Within rev-vdW-DF2//r²SCAN+rVV10, atomic Cl adsorbed on Si(111), with one CH3 on each top Si atom (coverage of 0.87 nm⁻²) (remark: not checked against measurements; the gap nearly closes, so it's sensitive to the cell and method) is found to have an E_ads (negative for stable adsorption) of -1.20 eV and an adsorption energy with respect to 1/2 Cl2(g) of 0.21 eV. H2 adsorbed on a free monolayer of MoS2 (coverage 0.72 per nm², intact) was studied in r²SCAN+rVV10 (remark: not checked against measurements), where its E_ads (negative for stable adsorption) equals -0.03 eV. Within rev-vdW-DF2, NH3 adsorbed on Rh(111) precovered with 9.9 O per nm² (1.01 nm² cell) (remark: this method missed its lab check on clean surfaces; the layer rearranges into a higher form than its reference, and a lower one may exist; the search may have missed a lower arrangement of the layer) is found to have an adsorption energy (negative values indicate binding) of -1.20 eV and a change in adsorption energy relative to the clean surface (positive = weaker binding) of -0.07 eV. Within rev-vdW-DF2, BuPO3H2 adsorbed on bare Mo(110) (undissociated, 0.65 molecules/nm²) (remark: the same calculation in r2SCAN+rVV10 missed its lab check) is found to have an E_ads (negative for stable adsorption) of -1.79 eV.